## Ag-Cu-Zn compound Ag₄CuZn₅ (P4/mmm), (101) face, thickness t = 11.5 Å
PBEsol results
DOS near E_F (about ±0.2 eV): 0.259 states/eV per atom

## Ta3W2Mo (P3m1), V substituting for Mo, 1 in 6
MS-B86bl results
DOS near E_F (about ±0.4 eV): 0.781 states/eV per atom